zirconium trisulfide (space group P2₁/m, No. 11) was studied in GFN1-xTB (tight binding) (remark: doubtful: it relaxed to a cell whose proportions differ from the given one's by over 8%), where its bulk modulus equals 54 GPa.
TaW₃ (space group Fm3̄m, No. 225) was studied in DFT-PBE, where its bulk modulus equals 278 GPa.
Within PET-OMAD-S (machine-learned potential), TiTaGe₂Si₂ (space group C2, No. 5) is found to have a bulk modulus of 149 GPa.
Within DFT-PBEsol, B1 zirconium monocarbide is found to have a bulk modulus of 237 GPa. When it is measured, the bulk modulus is 220 GPa (single crystal, 298 K).
Within rigid-ion Morse (force field), Ti₂GeSiO₈ (space group C2, No. 5) (remark: doubtful) is found to have a bulk modulus of 106 GPa.
YScInN₃ (space group P3m1, No. 156) was studied in PET-OMAD-S+D3(BJ) (machine-learned potential), where its bulk modulus equals 187 GPa.
Fe₂PtNi (space group Pmmm, No. 47) was studied in EAM (force field), where its bulk modulus equals 167 GPa.
Within MACE-MPA-0 (machine-learned potential), Sn₂PbGeSi₄O₁₆ (space group Cm, No. 8) is found to have a bulk modulus of 193 GPa.
MnNbAs₂ (space group P3̄m1, No. 164) was studied in MACE-MPA-0 (machine-learned potential), where its bulk modulus equals 81 GPa.
Within MACE-MPA-0 (machine-learned potential), ordered Hg₀.₈Zn₀.₂S (space group R3m, No. 160) is found to have a bulk modulus of 51 GPa.
Ba₃Sn₂RuO₉ (space group P3̄m1, No. 164) was studied in SevenNet-0 (machine-learned potential), where its bulk modulus equals 137 GPa.
Within PET-OMat-S (machine-learned potential), Co₂Ni₂GeSi₃ (space group Pm, No. 6) is found to have a bulk modulus of 168 GPa.